{"compound": "NbTl2O3F", "space_group": "I4mm", "method": "LAK", "E_form [eV per atom]": -2.38}
{"compound": "Sr3GeO5", "space_group": "P-43m", "method": "MACE-MPA-0 (machine-learned potential)", "E_form [eV per atom]": -2.67}
{"compound": "Cd3PbS2Se2", "space_group": "R3m", "method": "hybrid DFT (HSE06)", "E_form [eV per atom]": -0.63}
{"compound": "RbAuF6", "space_group": "R-3m", "method": "DFT (r2SCAN)", "remark": "doubtful: two programs disagree under PBEsol", "E_form [eV per atom]": -1.69}
{"compound": "Mo5Nb2", "space_group": "C2/m", "method": "DFT (PBEsol)", "E_form [eV per atom]": -0.10}
{"compound": "MgAg5", "space_group": "P-62m", "method": "DFT (r2SCAN)", "E_form [eV per atom]": -0.08}
{"compound": "Pd5Pt2Cr3", "space_group": "P4/mmm", "method": "PET-OMat-S (machine-learned potential)", "E_form [eV per atom]": 0.02}
{"compound": "LiNaCs4B2P4", "space_group": "Cm", "method": "SevenNet-l3i5 (machine-learned potential)", "E_form [eV per atom]": -0.44}
{"compound": "Yb2FeH6", "space_group": "Fm-3m", "method": "optPBE-vdW", "remark": "doubtful: it includes the strain energy of another functional's geometry", "E_form [eV per atom]": -0.63}
{"compound": "Ga2NP", "space_group": "Pmma", "method": "r²SCAN+D3(BJ)", "E_form [eV per atom]": -0.12}
{"compound": "U2Cu4P5", "space_group": "I4/mmm", "method": "PBEsol+D3(BJ)", "E_form [eV per atom]": -0.51}
{"compound": "CdZnP8", "space_group": "P-1", "method": "PET-MAD-S 1.6 (machine-learned potential)", "E_form [eV per atom]": -0.14}
{"compound": "Sn4Pb2S3Te3", "space_group": "P3m1", "method": "PET-OMat-S (machine-learned potential)", "E_form [eV per atom]": -0.38}
{"compound": "InAu6Pd", "space_group": "I4/mmm", "method": "DFT (r2SCAN)", "E_form [eV per atom]": -0.16}
{"compound": "Hg2Ca3As4", "space_group": "C2/m", "method": "DFT (r2SCAN)", "E_form [eV per atom]": -0.84}
{"compound": "AgZrSc4", "space_group": "P4/mmm", "method": "DFT (PBEsol)", "E_form [eV per atom]": -0.07}
{"compound": "In3Mg2", "space_group": "R-3m", "method": "TPSS", "remark": "doubtful: it includes the strain energy of another functional's geometry", "E_form [eV per atom]": -0.06}
{"compound": "Sn6CoLa", "space_group": "P4/mmm", "method": "r²SCAN+rVV10", "E_form [eV per atom]": -0.08}
{"compound": "In2ZnS2TeSe", "space_group": "P1", "method": "DFT (PBEsol)", "E_form [eV per atom]": -0.54}
{"compound": "rubidium lead bromide", "space_group": "R-3c", "method": "DFT-LDA", "remark": "doubtful: it includes the strain energy of another functional's geometry", "E_form [eV per atom]": -1.46}
{"compound": "AlCu3Ni3Ir", "space_group": "R3m", "method": "PET-OMat-S (machine-learned potential)", "E_form [eV per atom]": -0.06}
{"compound": "Pd2ZrSb", "space_group": "P63/mmc", "method": "DFT (PBEsol)", "E_form [eV per atom]": -0.73}
{"compound": "Hg4Mg3Se2Te5", "space_group": "R3m", "method": "r²SCAN-L", "remark": "doubtful: it includes the strain energy of another functional's geometry", "E_form [eV per atom]": -0.56}
{"compound": "Pd6MnTa", "space_group": "P4/mmm", "method": "DFT (r2SCAN)", "E_form [eV per atom]": -0.49}